DFT results

rubidium fluoride(001) slab in Fm-3m, #225, film thickness 8.2 Å
functional: LAK
electron affinity: 0.40 eV

WGeSi in I4mm, #107, -1% biaxial strain in the (001) plane
functional: PBE
lattice constant a: 3.254 Å
lattice constant c: 8.120 Å

Co in Fm-3m
functional: PBE
net magnetic moment: 1.61 μB/atom
expt.: saturation moment per atom = 1.7 μB (fcc, approximate value)

HfTaRu2O8 in C2/m
functional: PBEsol
density of states within about 0.4 eV of the Fermi level: 0.622 states/eV per atom
spin polarisation near the Fermi level: -20.95 %
largest spin moment on one atom: 0.454 μB